Task: estimate the r²SCAN+rVV10 result for Y<sub>4</sub>PTe<sub>3</sub> (space group Cmmm).
Answer: permittivity at 633 nm (ε1) 1.7 and permittivity at 633 nm (ε2) 4.8

Q: What does r²SCAN+rVV10 give for CsLa<sub>2</sub>AgSe<sub>4</sub> (space group Cmcm)?
A: The electron mass (along a) is 0.43 m_e, the electron mass (along b) is 1.2 m_e and the electron mass (along c) is 3.0 m_e.

Q: What does r²SCAN+SOC give for C<sub>9</sub>H<sub>7</sub>Br<sub>2</sub>NO<sub>2</sub> (space group Cc)?
A: The valence spin splitting is 0.00 meV and the conduction spin splitting is 0.00 meV.

Task: estimate the r²SCAN result for Ca2Mg2Zn15 (space group R-3m).
Answer: quadrupole coupling size (Mg) 3.14 MHz and highest NQR line (Mg) 0.941 MHz

Task: estimate the r²SCAN result for HfZnGaAl (space group Pmmm).
Answer: interband ε2 (0.5 eV) 7.3, interband ε2 (0.75 eV) 12, interband ε2 (1 eV) 13, interband ε2 (1.25 eV) 13, interband ε2 (1.5 eV) 13 and interband ε2 (2 eV) 20

Task: estimate the r²SCAN result for SrThNb<sub>2</sub>O<sub>8</sub> (space group I-4).
Answer: mean Bader charge (Sr) 1.66 e, mean Bader charge (Th) 2.88 e, mean Bader charge (Nb) 2.76 e and mean Bader charge (O) -1.26 e

Task: estimate the r²SCAN+U result for Ca2FeNbO6 (space group P21/c).
Answer: field gradient Vzz (Nb) -1.35 ×10²¹ V/m², field gradient's asymmetry (Nb) 0.77, quadrupole coupling size (Nb) 10.4 MHz and highest NQR line (Nb) 1.65 MHz

Task: estimate the r²SCAN+rVV10 result for C6H14Cl2MnN2O4 (space group P21).
Answer: gap slope with pressure -56.2 meV/GPa, theoretical gap slope with log volume 0.93 eV, theoretical least direct gap slope with log volume 0.94 eV, log moment slope with log volume 0.01 and hydrostatic bulk modulus 16.5 GPa

Task: estimate the r²SCAN result for SrBe<sub>6</sub>ON<sub>4</sub> (space group C2/c).
Answer: electron density of states mass 0.98 m_e, effective density of conduction states at 300 K 2.4e+19 per cm³, distance to the next conduction band 0.00 eV, hole mass 1.2 m_e, hole density of states mass 2.7 m_e and effective density of valence states at 300 K 1.1e+20 per cm³

Q: What does r²SCAN give for Hf<sub>3</sub>Al<sub>3</sub>C<sub>5</sub> (space group P6<sub>3</sub>/mmc) (remark: metallic, and in good metals electrons carry most of the heat)?
A: The bulk over shear modulus is 1.22, the longitudinal sound speed is 7.20 km/s, the transverse sound speed is 4.50 km/s, the mean sound speed is 4.96 km/s, the Debye temperature is 647 K and the minimum lattice thermal conductivity is 1.7 W/(m K).

Q: What does r²SCAN+rVV10 give for NaLiReBr6 (space group P-31c)?
A: The electron mass (in the ab plane) is 5.8 m_e and the electron mass (along c) is 12 m_e.

Q: What does r²SCAN give for Pt<sub>2</sub>CuGe<sub>4</sub> (space group R-3m)?
A: The permittivity at 633 nm (ε1) is -12 and the permittivity at 633 nm (ε2) is 17.

Q: What does r²SCAN shifted to the HSE06 gap+SOC give for PbIn<sub>2</sub>Cl<sub>4</sub> (space group Pbam)?
A: The refractive index at long wavelengths is 2.16, the electronic permittivity is 4.65, the refractive index at 589 nm is 2.30, the birefringence at long wavelengths is 0.049, the birefringence at 589 nm is 0.080 and the onset of direct absorption at 1 per μm is 2.80 eV.

Q: What does r²SCAN+rVV10 give for CuMg5Cl12 (space group C2/m)?
A: The energy of formation is -1.98 eV/atom.

Q: What does r²SCAN give for Hf2Pt3Ag (space group P4mm)?
A: The absorption of a small sphere in water (400 to 700 nm) is 9.2 μm²/μm³ and the absorption of a small sphere in water (700 to 1350 nm) is 8.7 μm²/μm³.

Q: What does r²SCAN give for AlPO4 (space group P63mc)?
A: The hydrostatic bulk modulus is 130 GPa.
Experiment gives AlPO4 (berlinite, P3121) a bulk modulus of 29.3 GPa (single crystal, 298 K, adiabatic).

Task: estimate the r²SCAN result for Sc<sub>3</sub>Mn<sub>2</sub>RhSi<sub>3</sub> (space group Amm2).
Answer: field gradient Vzz (Mn) -3.37 ×10²¹ V/m², field gradient's asymmetry (Mn) 0.13, quadrupole coupling size (Mn) 26.9 MHz, highest NQR line (Mn) 8.04 MHz, field gradient Vzz (Rh) -1.10 ×10²¹ V/m² and field gradient's asymmetry (Rh) 0.36

Task: estimate the HSE06 result for adamite-type zinc hydroxyphosphate.
Answer: theoretical least direct gap 5.43 eV and theoretical band gap with spin-orbit coupling 5.16 eV

Q: What does r²SCAN give for MgNbIr<sub>2</sub> (space group P4/mmm) (remark: metallic, and in good metals electrons carry most of the heat)?
A: The bulk over shear modulus is 2.21, the longitudinal sound speed is 4.58 km/s, the transverse sound speed is 2.43 km/s, the mean sound speed is 2.72 km/s, the Debye temperature is 324 K and the minimum lattice thermal conductivity is 0.84 W/(m K).

Task: estimate the r²SCAN result for Fe<sub>10</sub>GaB<sub>3</sub> (space group Fm-3m).
Answer: field gradient Vzz (Ga) 0.00 ×10²¹ V/m², field gradient Vzz (B) 0.30 ×10²¹ V/m², field gradient's asymmetry (B) 0.00, quadrupole coupling size (B) 0.297 MHz and highest NQR line (B) 0.149 MHz

Task: estimate the r²SCAN result for yttrium oxyfluoride (space group P2<sub>1</sub>/c).
Answer: bulk modulus 129 GPa

Q: What does r²SCAN+U give for Na2CrSiO4(CO3) (space group P21/m)?
A: The energy above hull is 78 meV/atom and the density is 2.85 g/cm³.

Task: estimate the r²SCAN result for TiCo<sub>5</sub> (space group Cmmm).
Answer: permittivity at 633 nm (ε1) 3.5 and permittivity at 633 nm (ε2) 29

Q: What does r²SCAN+U+rVV10 give for Ni(SO4)2 (space group C2/m)?
A: The energy of formation is -1.10 eV/atom.

Task: estimate the r²SCAN+rVV10 result for La<sub>3</sub>MnSe<sub>6</sub> (space group Cmc2<sub>1</sub>).
Answer: mean Bader charge (La) 1.86 e, mean Bader charge (Mn) 1.12 e and mean Bader charge (Se) -1.12 e

Task: estimate the r²SCAN result for K<sub>4</sub>RhIr<sub>3</sub>Se<sub>8</sub> (space group R-3m).
Answer: energy of formation -0.79 eV/atom

Q: What does r²SCAN give for Ta<sub>3</sub>Al<sub>2</sub>Si<sub>4</sub> (space group C2)?
A: The volume is 15.0 Å³/atom.

Q: What does r²SCAN give for Ca<sub>2</sub>MgAg<sub>3</sub>Zn<sub>4</sub> (space group P-4m2)?
A: The interband ε2 (0.5 eV) is 97, the interband ε2 (0.75 eV) is 41, the interband ε2 (1 eV) is 25, the interband ε2 (1.25 eV) is 26, the interband ε2 (1.5 eV) is 16 and the interband ε2 (2 eV) is 6.8.

Task: estimate the r²SCAN result for AuHf<sub>4</sub>N<sub>2</sub>S (space group P-6m2).
Answer: electrons per atom (filled shells, S 3p) 4.5 and band centre from the Fermi level (filled shells, S 3p) -6.02 eV

Task: estimate the r²SCAN result for PtCu<sub>4</sub>Zn<sub>3</sub> (space group Pmma).
Answer: permittivity at 633 nm (ε1) -16 and permittivity at 633 nm (ε2) 9.9

Task: estimate the r²SCAN result for Ru2MnGa (space group P4/mmm).
Answer: theoretical band gap 0.00 eV

Q: What does r²SCAN give for Co<sub>3</sub>InGe<sub>2</sub> (space group P6/mmm)?
A: The volume is 14.7 Å³/atom.